According to HSE06, RbAlPH (P6$_3$mc) has a cell volume per atom of 21.8 Å³ per atom.
At the LDA level, a sheet of VSe2 (P63/mmc) (4 layers) shows a theoretical electronic band gap of 0.00 eV.
According to PBEsol, the Ta$_2$NbW$_3$(010) surface (Cmmm) (6.8 Å thin film) has a theoretical electronic band gap of 0.00 eV.
According to PBEsol, neutral $\mathrm{O_{i}}$ in NbCrPt$_6$ (P4/mmm) (32 atoms/cell) has a D(E) averaged from about 0.4 eV below to about 0.4 eV above E$_F$ of 0.755 states/eV per atom, a spin polarization P close to the Fermi level of 49.83 %, a total spin magnetic moment of the cell of 13.43 μB and a maximum local spin moment of 3.245 μB.
According to HSE06, neutral $\mathrm{V_{In}}$ (site 2 of 5) in In$_5$GaP$_5$Sb (Pmm2) (vs. pure elements, 24 atoms/cell) (remark: doubtful: it includes the strain energy of another functional's geometry) has a formation energy E$_f$ of 2.84 eV.
At the HSEsol level, a (010)-oriented slab of V$_3$WRu$_2$ (slab thickness ca. 13 Å, Miller indices {110} in the underlying cubic lattice, Co substitution at the outermost Ru positions) shows a theoretical electronic band gap of 0.00 eV.
According to optB88-vdW, the FeIr$_3$Ga$_2$(101) surface (P4/mmm) (11.4 Å thin film) has a work function of 4.51 eV.
At the HSE06 level, the (11-20) surface of AgBr3 (R-3m) (12.5 Å film) shows a theoretical minimum direct band gap of 1.463 eV.
At the r2SCAN level, the (11-20) face of ordered CdS0.2Se0.2Te0.6 (R3m) (thickness t = 4.4 Å) shows a nearest-neighbor distance averaged over all atoms of 2.627 Å, a slab thickness between the outermost nuclei of 3.033 Å and a shortest interatomic distance d$_{min}$ of 2.471 Å.
According to HSE06, $\mathrm{Sb_{Te}}$ in Sc$_2$GeTe (R3m) (1 out of 7) (remark: doubtful: it includes the strain energy of another functional's geometry) has an energy of substitution of 1.14 eV.
At the PBEsol level, Hf$_5$ZrP$_2$As$_2$ (Amm2) shows a D(E) averaged from about 0.4 eV below to about 0.4 eV above E$_F$ of 0.559 states/eV per atom and an excess enthalpy over a mechanical mixture of Cmcm Hf$_3$PAs and Cmcm Zr$_3$PAs of 4.613 meV/atom.
At the HSE06 level, GeSi$_2$C$_3$ (Cm) shows a unit cell dimension a of 10.44 Å, a b-axis length of 3.128 Å and a unit-cell parameter c of 4.569 Å.
According to DD-PBE0, $\mathrm{Ni_{Rh}}$ in Sr$_3$InRhO$_6$ (R$\bar{3}$c) (1 out of 4) has a theoretical widest gap in the density of states around E$_F$ of 2.850 eV, a theoretical E$_{LUMO}$ − E$_{HOMO}$ of 0.000 eV, a total spin magnetic moment of the cell of 1 μB and a maximum local spin moment of 1.186 μB.
According to PBEsol, the (100) surface of CaO2 (Pna21) (14.0 Å film) has a theoretical electronic band gap of 2.70 eV.
According to r2SCAN+rVV10, a sheet of GeSbTe3 (R3m) (3 layers) has a D(E) averaged from about 0.2 eV below to about 0.2 eV above E$_F$ of 0.451 states/eV per atom.
At the LDA level, VAu$_7$Cu$_8$ (Fmmm) (closely spaced impurity pair) (remark: doubtful: it includes the strain energy of another functional's geometry) shows a pair interaction energy E$_{int}$ (negative values indicate attraction) of -0.177 eV.
At the PBEsol level, $\mathrm{La_{Ba}}$ in BaCu$_4$O$_4$ (P4/nbm) (1 out of 4) shows a D(E) averaged from about 0.4 eV below to about 0.4 eV above E$_F$ of 0.720 states/eV per atom, a total spin magnetic moment of the cell of 0.000 μB and a maximum local spin moment of 0.000 μB.
At the PBEsol level, SrCaTa$_2$N$_2$O$_4$ (Pm) shows a cell volume per atom of 12.8 Å³ per atom.
At the MACE-MPA-0 (machine-learned potential) level, Ti2Ta2NbRu5 (P4/mmm) shows a bulk modulus of 213 GPa.
According to r2SCAN, the SrRhNiSb$_2$(100) surface (P4/nmm) (4.5 Å thin film) has a surface formation energy of 0.79 J/m2.
According to LDA, Hf6CuTe2 (P-62m) (remark: doubtful: it includes the strain energy of another functional's geometry) has a heat of formation of -0.41 eV/atom.
According to PBEsol, $\mathrm{Cu_{Cr}}$ in β-chromium heminitride (P$\bar{3}$1m) (1 out of 18) has a D(E) averaged from about 0.4 eV below to about 0.4 eV above E$_F$ of 0.997 states/eV per atom.
At the r2SCAN level, the Sc$_4$NiCu$_3$(110) surface (P4/mmm) (6.7 Å thin film) shows a work function of 3.45 eV.
At the r2SCAN level, a 2D sheet of Sr$_2$TeBr$_2$ (R$\bar{3}$m) (3-layer stack) shows an E$_{vac}$ − E$_{VBM}$ of 6.13 eV.